Computed values

- single Cs atom on freestanding monolayer h-BN with a single B vacancy whose 3 rim atoms are exchanged for O, at the transition state for passing through: r2SCAN+rVV10 shortest Cs-B distance 2.75 Å, deformation energy of the sheet 9.40 eV